DFT results

Compound & Space group & Case & Functional & Remark & Result & measured \\
\hline
Cs$_{3}$Na$_{2}$Ti$_{8}$O$_{18}$ & Pm & - & DFT-r2SCAN & the magnetic order is undecided & maximum local magnetic moment 0.16 Bohr magnetons; net magnetization 0.03 T; magnitude of the spin polarisation of the Fermi-level density of states 92 %; ferromagnetic stabilization energy relative to the lowest competing magnetic order 0.0 meV per magnetic atom & - \\
SrCuAs & P6$_{3}$/mmc & - & r2SCAN, harmonic & - & lowest zone-center optical phonon frequency from r2SCAN (imaginary modes shown as negative) 80 1/cm; r2SCAN frequency of the highest-lying Γ phonon before the LO-TO correction 198 1/cm; lowest cell-doubling phonon frequency (r2SCAN, negative if imaginary) 49 1/cm; phonon ω$_{min}$ (r2SCAN, negative if imaginary, else 0) 0 1/cm; highest lattice vibrational frequency from the r2SCAN meta-GGA 217 1/cm; r2SCAN phonon frequency averaged over all modes 133 1/cm & - \\
PdCr$_{2}$O$_{6}$ & P4$_{2}$/mnm & - & DFT-r2SCAN & - & calculated E$_{gap}$ 0.00 eV & - \\
ordered In$_{0.75}$Ga$_{0.25}$Bi & P$\bar{4}$3m & - & r2SCAN+rVV10 & - & bulk modulus B$_{0}$ 23 GPa & - \\
ZnTi$_{4}$N$_{3}$ & P6$_{3}$/mmc & - & DFT-r2SCAN & - & V/N 11.2 Å3/atom & - \\
Ag$_{5}$Cu$_{2}$I$_{8}$ & P$\bar{4}$2m & - & DFT-r2SCAN & - & V/N 34.2 Å3/atom & - \\
Li$_{2}$Ta$_{5}$Os$_{3}$Ir$_{3}$Al$_{2}$Sn$_{3}$ & C2 & (20$\bar{1}$) surface plane & DFT-r2SCAN & may be polar & surface energy 2.40 J/m^2 & - \\
PdAl3F12 & P-1 & (011) surface & DFT-r2SCAN & - & E$_{vac}$ − E$_{VBM}$ 9.87 eV & - \\
Pd$_{2}$Cu & I4/mmm & - & DFT-r2SCAN & - & formation energy -0.08 eV per atom & - \\
Sr$_{16}$AuZr$_{7}$O$_{32}$ & P$\bar{1}$ & - & r2SCAN0 & - & V/N 15.2 Å3/atom & - \\
NaBi$_{3}$O$_{3}$SICl & P2$_{1}$/m & - & DFT-HSE06 & - & calculated E$_{g}$^dir 2.14 eV & - \\
K2NaCrF6 & Fm-3m & - & a learned potential, on slabs that it relaxed and DFT didn't & - & mean surface energy γ of the equilibrium morphology (slabs relaxed by ML force field, not by DFT) 0.58 J/m^2; percentage area of the dominant form in the equilibrium habit, from slabs optimised with a machine-learned interatomic potential and not DFT 37 %; flatness of the equilibrium crystal shape from slabs relaxed with a machine-learning potential rather than DFT 1; elongation of the Wulff polyhedron based on surface slabs relaxed by a machine-learned force field instead of DFT 1; Wulff shape sphericity (MLIP-relaxed slabs, no DFT relaxation) 0.97 & - \\
c-In$_{2}$O$_{3}$ & - & - & DFT-r2SCAN & - & crystal density 7.04 g/cm3; energy above the convex hull of competing phases -516 meV atom⁻¹; cohesive energy of the solid 4.50 eV per atom & density 7.18 g/cm³ (cubic, 298 K), cohesive energy 4.4626 eV per atom (cubic, 0 K) \\
Ti$_{4}$CN$_{3}$ & Pm$\bar{3}$m & - & DFT-r2SCAN & - & γ (most stable face and termination, N-rich limit) 1.39 J/m^2; work function of the most stable termination of the lowest-energy surface in the N-rich limit 2.81 eV & - \\
NaScSnO$_{4}$ & Pmc2$_{1}$ & - & DFT-r2SCAN & - & V/N 11.9 Å3/atom & - \\
TaHg2Ga & P4/mmm & - & DFT-r2SCAN & - & V/N 18.5 Å3/atom & - \\